B<sub>2</sub>InMo<sub>4</sub>P (space group P-6m2, hexagonal)
functional: PBEsol
remark: without LO-TO splitting
highest optical phonon frequency at Γ: 658 1/cm

C<sub>2</sub>NaPtRb (space group P3m1, trigonal)
functional: HSE06
calculated smallest direct gap: 1.320 eV

NTi<sub>3</sub> (space group P6<sub>3</sub>22, hexagonal)
functional: HSE06
remark: doubtful: the average over energy may be far from the value at the Fermi level itself, and can even change the other way
density of electronic states g(E) within roughly 0.2 eV on either side of the Fermi level: 0.229 states/eV per atom

AsCs<sub>2</sub>F<sub>5</sub> (space group I4mm, tetragonal)
functional: PBEsol
stiffness matrix element C33: 31.10 GPa
stiffness matrix element C44: 6.68 GPa
polycrystalline Poisson's ratio ν (Hill average): 0.321
speed of sound (longitudinal, polycrystalline): 2.529 km/s
transverse sound velocity v<sub>t</sub> of the polycrystalline aggregate: 1.298 km/s
elastic Debye temperature θ<sub>D</sub>: 153.8 K

Sc2Ni2Te (space group P-6m2)
functional: LDA+U+SOC
density of electronic states g(E) within roughly 0.2 eV on either side of the Fermi level: 1.268 states/eV per atom

Heusler Co<sub>2</sub>GaHf
functional: HISS
remark: doubtful
lowest optical phonon frequency at Γ (imaginary shown as negative): 167.3 1/cm

tantalum disulfide (space group R-3m, rhombohedral), (0001) plane strained biaxially by -2.4%
functional: HSE06+D3(BJ)
density of electronic states g(E) within roughly 0.2 eV on either side of the Fermi level: 0.356 states/eV per atom
avg. Fermi velocity v<sub>F</sub>: 7.138 10⁵ m/s
ΔE vs. the undeformed cell: 16.61 meV per atom
average of the two in-plane principal stresses (tension taken as positive): -6.174 GPa

B<sub>2</sub>CaRu<sub>3</sub> (space group P6/mmm, hexagonal), at the lattice parameters of CaCo<sub>3</sub>B<sub>2</sub>
functional: r2SCAN
density of electronic states g(E) within roughly 0.2 eV on either side of the Fermi level: 0.700 states/eV per atom
isotropically averaged Drude plasma energy: 6.157 eV
in-plane Drude plasma frequency: 4.917 eV
unscreened plasma frequency along c: 8.084 eV
product of resistivity and electron mean free path, averaged over directions: 6.561 10⁻¹⁶ Ω m²
ρ<sub>0λ</sub> within the basal plane: 9.377 10⁻¹⁶ Ω m²

BaO<sub>8</sub>P<sub>2</sub>Ti (space group P-3m1, trigonal)
functional: SOGGA11
remark: doubtful
m<sub>h</sub>* (harmonic average over directions): 2.658 m0

Au<sub>2</sub>BaLaSn<sub>2</sub> (space group P-3m1, trigonal), +0.5% axial strain in the [0001] direction
functional: SevenNet-0 (machine-learned potential)
cell volume per atom: 29.5 Å³/atom

Cd<sub>5</sub>NiO<sub>6</sub> (space group C2/m, monoclinic)
functional: PBEsol
cell volume per atom: 12.2 Å³/atom

GaAl2N3 (space group I4/mmm)
functional: PBEsol
cell volume per atom: 8.7 Å³/atom

NbRu<sub>2</sub>Ti (space group P4/mmm, tetragonal), +3.6% shear, axes [100] and [001]
functional: OFR2
density of electronic states g(E) within roughly 0.2 eV on either side of the Fermi level: 1.015 states/eV per atom
avg. Fermi velocity v<sub>F</sub>: 3.175 10⁵ m/s
ΔE vs. the undeformed cell: 5.374 meV per atom
shear stress: 3.149 GPa

N<sub>2</sub>SSc<sub>4</sub>Sn (space group P-6m2, hexagonal)
functional: HSEsol
calculated band gap: 0.00 eV

InGa2B2As5 (space group R3m), at 1.5 GPa
functional: HISS
calculated smallest direct gap: 0.622 eV

BGa<sub>4</sub>P<sub>4</sub>Sb (space group R3m, rhombohedral), external pressure of 6 GPa
functional: r²SCAN+SOC
density of electronic states g(E) within roughly 0.2 eV on either side of the Fermi level: 0.108 states/eV per atom

Cu<sub>2</sub>Se<sub>2</sub>Sr (space group P-3m1, trigonal)
functional: r2SCAN
cell volume per atom: 21.0 Å³/atom

Ir<sub>2</sub>PtTi<sub>3</sub> (space group P4/mmm, tetragonal), (001) plane strained biaxially by +2.4%
functional: HSE06
calculated band gap: 0.00 eV

Al4N3P (space group Pm), -1.5% biaxial strain in the (001) plane
functional: r2SCAN
ΔE vs. the undeformed cell: 5.483 meV per atom
average of the two in-plane principal stresses (tension taken as positive): -4.752 GPa

Al<sub>2</sub>Co<sub>3</sub>Tl (space group P4/mmm, tetragonal), at the lattice parameters of Co<sub>3</sub>GeAl<sub>2</sub>
functional: HSE06
calculated band gap: 0.00 eV

Cs3Li3Sb2 (space group R-3m)
functional: r²SCAN+D3(BJ)-ATM
effective mass of electrons: 0.22 m0

LaMg6In2 (space group P4/mmm)
functional: PBEsol+U
cell volume per atom: 24.4 Å³/atom

Cd<sub>4</sub>Hg<sub>2</sub>STe<sub>5</sub> (space group P3m1, trigonal), (0001) plane strained biaxially by +2%
functional: r2SCAN
ΔE vs. the undeformed cell: 5.585 meV per atom
average of the two in-plane principal stresses (tension taken as positive): 1.346 GPa

La3O2S (space group P-3m1)
functional: PBEsol
calculated band gap: 0.00 eV

SrPdAs (space group I41md)
functional: HSE06
density of electronic states g(E) within roughly 0.4 eV on either side of the Fermi level: 0.354 states/eV per atom

Cu<sub>2</sub>S<sub>3</sub>Si (space group Imm2, orthorhombic)
functional: PBEsol
Hill-averaged shear modulus G<sub>H</sub>: 37.28 GPa
Hill Young's modulus E<sub>H</sub>: 98.78 GPa
polycrystalline Poisson's ratio ν (Hill average): 0.325
speed of sound (longitudinal, polycrystalline): 5.939 km/s
transverse sound velocity v<sub>t</sub> of the polycrystalline aggregate: 3.025 km/s

Al<sub>2</sub>Co<sub>2</sub>Ti (space group I4/mmm, tetragonal), external pressure of 2 GPa
functional: r2SCAN
calculated band gap: 0.00 eV

sodium tetraiodoaluminate (space group I-4, tetragonal)
functional: HSE06
lowest optical phonon frequency at Γ (imaginary shown as negative): 16.04 1/cm

ordered LaPtSb<sub>0.5</sub>P<sub>0.5</sub> (space group P3m1, trigonal)
functional: TM
remark: doubtful: it includes the strain energy of another functional's geometry
E<sub>form</sub>: -1.22 eV per atom

ordered AuGaS<sub>1.5</sub>Se<sub>0.5</sub> (space group C2, monoclinic), at the lattice parameters of Ag<sub>2</sub>Ga<sub>2</sub>S<sub>3</sub>Se
functional: HSE06
calculated smallest direct gap: 2.123 eV

α-quartz silica, (0001) plane strained biaxially by -1%
functional: SCAN+rVV10
ΔE vs. the undeformed cell: 1.062 meV per atom
average of the two in-plane principal stresses (tension taken as positive): -1.013 GPa

La<sub>2</sub>TeTi (space group R-3m, rhombohedral)
functional: PET-OMat-S (machine-learned potential)
remark: not the ground state
E<sub>form</sub>: -0.34 eV per atom